Calculated properties

formula, symmetry, system, functional, remark, "k_L (300 K, defect conc. 1e17 cm⁻³) [W/(m K)]", phononic thermal conductivity at 300 K with 1 × 10¹⁸ defects per cubic centimeter [W/(m K)], κ_lat(300 K) at a defect concentration of 1×10¹⁹ cm⁻³ [W/(m K)], κ_latt(300 K) at a defect concentration of 1×10²⁰ cm⁻³ [W/(m K)]
diamond cubic silicon, Fd-3m, "Se_Si center, q = +1, 1 unpaired spin, without phonon-carrier scattering", HSE06 (partly with r2SCAN force constants) + T-matrix and Boltzmann transport, "the same calculation in r2SCAN missed its lab check on dopants that give free carriers; leaves out scattering by the defect's spin or reorientation; from a small supercell, whose images affect the defect strongly", 173, 168, 139, 76.4